Simulation summary

Fe4Co3NiB4 (Amm2), V_Co⁰ (next to 4 B, 4 Co, 4 Fe and 3 Ni), supercell size: 36 atoms, reference: pure elements by DFT (PBEsol) -> defect formation energy 1.87 eV
TiNi5Si (P4/mmm), V_Ni⁰ (11-fold site), supercell size: 28 atoms, reference: pure elements by vdW-DF-cx (remark: doubtful: it includes the strain energy of another functional's geometry) -> defect formation energy 1.88 eV
Mo3VS5Se3 (P3m1), v_Se⁰ (site 2 of 3), supercell size: 36 atoms, reference: pure elements by mBEEF (remark: doubtful: it includes the strain energy of another functional's geometry) -> defect formation energy 2.38 eV
La2Ag3CuSn4 (P-4m2), V_Sn⁰ (site 2 of 3), supercell size: 30 atoms, reference: pure elements by HSE06 hybrid DFT (remark: doubtful: it includes the strain energy of another functional's geometry) -> defect formation energy 0.67 eV